crystal	symmetry	theory	remark	result	measured
PbPtZr	F-43m	PBEsol	-	Poisson's ratio from the Hill-averaged bulk and shear moduli 0.313; isotropic aggregate V_P 4.149 km/s; transverse wave speed c_T in a polycrystalline solid 2.163 km/s; Debye characteristic temperature from elastic data 256.8 K	-
SrPd5	F-43m	HSE06	-	Poisson's ratio from the Hill-averaged bulk and shear moduli 0.361; isotropic aggregate V_P 4.026 km/s; transverse wave speed c_T in a polycrystalline solid 1.878 km/s; Debye characteristic temperature from elastic data 239.8 K	-
Cu5La	F-43m	HSE06	-	Poisson's ratio from the Hill-averaged bulk and shear moduli 0.384; isotropic aggregate V_P 3.847 km/s; transverse wave speed c_T in a polycrystalline solid 1.668 km/s; Debye characteristic temperature from elastic data 223.6 K	Cu5La (Haucke compound, P6/mmm): Debye temperature 258.9 K (polycrystal, calorimetric, low-temperature calorimetry)
Rb2NbCl6	Fm-3m	AM05	-	Poisson's ratio from the Hill-averaged bulk and shear moduli 0.271; isotropic aggregate V_P 2.498 km/s; transverse wave speed c_T in a polycrystalline solid 1.400 km/s; Debye characteristic temperature from elastic data 151.0 K	-
SnAg4Sr	F-43m	r2SCAN	-	Poisson's ratio from the Hill-averaged bulk and shear moduli 0.312; isotropic aggregate V_P 3.669 km/s; transverse wave speed c_T in a polycrystalline solid 1.916 km/s; Debye characteristic temperature from elastic data 229.5 K	-
Cu4AgTa	F-43m	PBEsol	-	Poisson's ratio from the Hill-averaged bulk and shear moduli 0.297; isotropic aggregate V_P 5.114 km/s; transverse wave speed c_T in a polycrystalline solid 2.750 km/s; Debye characteristic temperature from elastic data 388.9 K	-
Ir4YMg	F-43m	LDA	-	Poisson's ratio from the Hill-averaged bulk and shear moduli 0.345; isotropic aggregate V_P 4.859 km/s; transverse wave speed c_T in a polycrystalline solid 2.366 km/s; Debye characteristic temperature from elastic data 310.7 K	-
Ni3SnS4	P-43m	r2SCAN	-	Poisson's ratio from the Hill-averaged bulk and shear moduli 0.300; isotropic aggregate V_P 4.128 km/s; transverse wave speed c_T in a polycrystalline solid 2.208 km/s; Debye characteristic temperature from elastic data 283.7 K	-
InCuAuHf	F-43m	r2SCAN	-	Poisson's ratio from the Hill-averaged bulk and shear moduli 0.384; isotropic aggregate V_P 3.812 km/s; transverse wave speed c_T in a polycrystalline solid 1.653 km/s; Debye characteristic temperature from elastic data 213.5 K	-
ScB3N4	P-43m	r2SCAN	-	Poisson's ratio from the Hill-averaged bulk and shear moduli 0.375; isotropic aggregate V_P 10.25 km/s; transverse wave speed c_T in a polycrystalline solid 4.590 km/s; Debye characteristic temperature from elastic data 776.3 K	-
Ni4ZrHf	F-43m	PBEsol	-	Poisson's ratio from the Hill-averaged bulk and shear moduli 0.301; isotropic aggregate V_P 5.445 km/s; transverse wave speed c_T in a polycrystalline solid 2.905 km/s; Debye characteristic temperature from elastic data 406.6 K	-
NiCaF6	R-3	r2SCAN	doubtful: two programs disagree under PBEsol	Poisson's ratio from the Hill-averaged bulk and shear moduli 0.257	-